The point defect Pt_Zn in ZnInGaO4 (No. 160) (ordered model, charge +2, 2 unpaired electrons, no free-carrier scattering, 1e20 defects/cm³) was studied in PBEsol (partly with r²SCAN force constants) + T-matrix and Boltzmann transport (remark: the same calculation in r2SCAN missed its lab check on dopants that give free carriers; the defect's scattering is probably a little low; leaves out scattering by the defect's spin or reorientation; the real, disordered material conducts heat much less well), where its mean phonon-defect scattering rate from the force-constant change alone (0.5 THz) equals 0.22 ns⁻¹, its mean phonon-defect scattering rate from the force-constant change alone (1 THz) equals 5.2 ns⁻¹, its mean phonon-defect scattering rate from the force-constant change alone (1.5 THz) equals 120 ns⁻¹, its mean phonon-defect scattering rate from the force-constant change alone (2 THz) equals 130 ns⁻¹, its mean phonon-defect scattering rate from the force-constant change alone (3 THz) equals 69 ns⁻¹ and its mean phonon-defect scattering rate from the force-constant change alone (4 THz) equals 55 ns⁻¹.